DFT results

Formula  Space group  Case  Functional  Remark  Defect formation enthalpy ΔH$_f$ [eV]
InGa$_3$P$_2$As$_2$  P$\bar{4}$m2, #115  neutral antisite gallium on the indium sublattice, relative to the pure elements, supercell of 32 atoms  DFT (LDA)  doubtful: it includes the strain energy of another functional's geometry  -0.25
Ba$_3$Ti$_2$MoO$_9$  P$\bar{3}$m1, #164  neutral barium vacancy (site 1 of 2), relative to the pure elements, supercell of 30 atoms  DFT (r2SCAN)  -  5.01
La$_6$Ge$_2$AsTe$_3$  P$\bar{1}$, #2  neutral lanthanum vacancy (next to 1 As, 2 Ge and 3 Te), relative to the pure elements, supercell of 36 atoms  DFT-PBEsol  -  4.59
Hf$_4$FePt  P4/mcc, #124  neutral oxygen interstitial, relative to the pure elements, supercell of 24 atoms  vdW-DF2  doubtful: it includes the strain energy of another functional's geometry  -4.38
Al$_2$PAs  Pca2$_1$, #29  neutral antisite aluminum on the arsenic sublattice, relative to the pure elements, supercell of 32 atoms  DFT (r2SCAN)  -  2.73
Hf$_2$TiS$_6$  -  neutral titanium vacancy in a sheet, relative to the pure elements, supercell of 36 atoms  DFT (r2SCAN)  -  8.97
BaInO$_3$  Pm$\bar{3}$m, #221  neutral barium vacancy, relative to the pure elements, supercell of 35 atoms  hybrid DFT (HSE06)  doubtful: it includes the strain energy of another functional's geometry  11.27
RuPtAl$_4$  R$\bar{3}$m, #166  neutral antisite ruthenium on the aluminum sublattice (4-fold site), relative to the pure elements, supercell of 24 atoms  MS2  doubtful: it includes the strain energy of another functional's geometry  2.12
Mg$_2$NiAg  P4/mmm, #123  neutral nickel vacancy, relative to the pure elements, supercell of 32 atoms  DFT (r2SCAN)  -  0.40
Sn6GeO8  P63mc  neutral Ge interstitial, 30-atom cell, from the pure elements  DFT (r2SCAN)  -  2.88
InGa$_2$AlAs$_4$  C2/m, #12  neutral indium vacancy, relative to the pure elements, supercell of 32 atoms  DFT-PBEsol  -  1.03
LiCaUF8  #82  neutral He_i center, 33-atom cell, from the pure elements  hybrid DFT (HSE06)  doubtful: it includes the strain energy of another functional's geometry  0.39
K$_4$CdBi$_2$  R$\bar{3}$m, #166  neutral bismuth vacancy, relative to the pure elements, supercell of 28 atoms  r²SCAN+D4  -  2.10
Y$_2$Cu$_3$Zn$_4$Al  P$\bar{4}$m2, #115  neutral aluminum self-interstitial, relative to the pure elements, supercell of 40 atoms  PET-OMat-S (machine-learned potential)  -  0.50
Ni9Al2Ge  P4/mmm  neutral Ni vacancy (site 1 of 4), 48-atom cell, from the pure elements  PET-OMat-S (machine-learned potential)  -  1.08
Ga$_6$SbAs$_5$  P31m, #157  neutral copper interstitial, relative to the pure elements, supercell of 36 atoms  SevenNet-0 (machine-learned potential)  -  0.90
SnGe$_{12}$Si  R3m, #160  neutral antisite tin on the germanium sublattice (site 1 of 12), relative to the pure elements, supercell of 42 atoms  PET-OMAD-S (machine-learned potential)  -  0.44
Sc$_3$In$_3$Ga$_2$N$_8$  P2/m, #10  neutral scandium vacancy (site 2 of 2), relative to the pure elements, supercell of 32 atoms  SevenNet-l3i5 (machine-learned potential)  -  5.41
V$_2$MoFe  P4/mmm, #123  neutral vanadium vacancy, relative to the pure elements, supercell of 32 atoms  DFT-PBEsol  -  3.28
Au8Cu3  C2/m  neutral Au vacancy (site 4 of 4), 33-atom cell, Cu-rich  hybrid DFT (HSE06)  doubtful: it includes the strain energy of another functional's geometry  0.71
YZr3N4  Pm-3m  neutral C interstitial, 32-atom cell, from the pure elements  hybrid DFT (HSE06)  doubtful: it includes the strain energy of another functional's geometry  3.93
BaCaMgAu$_2$  I$\bar{4}$m2, #119  neutral barium vacancy, relative to the pure elements, supercell of 25 atoms  hybrid DFT (HSE06)  doubtful: it includes the strain energy of another functional's geometry  2.25
In$_6$P$_4$AsSb  C2, #5  neutral indium self-interstitial, relative to the pure elements, supercell of 36 atoms  DFT (r2SCAN)  doubtful  3.02
CaLa$_2$Cu$_2$Al$_7$  C2/m, #12  neutral antisite copper on the lanthanum sublattice, relative to the pure elements, supercell of 36 atoms  AM05  doubtful: it includes the strain energy of another functional's geometry  2.32
Zr2TiRh3  Immm  neutral Rh interstitial, 36-atom cell, from the pure elements  optB88-vdW  doubtful: it includes the strain energy of another functional's geometry  3.29
CaMg$_2$Co$_9$  R$\bar{3}$m, #166  neutral antisite magnesium on the cobalt sublattice (site 2 of 3), relative to the pure elements, supercell of 36 atoms  DFT-PBEsol  -  0.42
Zr$_4$IrGa  P4/mcc, #124  neutral antisite zirconium on the iridium sublattice, relative to the pure elements, supercell of 24 atoms  OFR2  doubtful: it includes the strain energy of another functional's geometry  3.03
MoFeIr6  P4/mmm  neutral Fe-on-Ir antisite (next to 2 Fe, 8 Ir and 2 Mo), 32-atom cell, from the pure elements  DFT (r2SCAN)  not the ground state  0.40
YScHf2P4  P2/m  neutral N interstitial, 32-atom cell, from the pure elements  SCAN+rVV10  doubtful: it includes the strain energy of another functional's geometry  0.42
TiCuAl$_5$  R3m, #160  neutral antisite copper on the aluminum sublattice (site 1 of 5), relative to the pure elements, supercell of 28 atoms  DFT-PBEsol  -  -0.02
SrPdF$_6$  R$\bar{3}$, #148  neutral palladium vacancy, relative to the pure elements, supercell of 32 atoms  DFT (r2SCAN)  doubtful  10.43
In$_2$GaAl$_3$Sb$_6$  Pm, #6  neutral oxygen interstitial, relative to the pure elements, supercell of 24 atoms  hybrid DFT (HSE06)  doubtful: it includes the strain energy of another functional's geometry  -1.89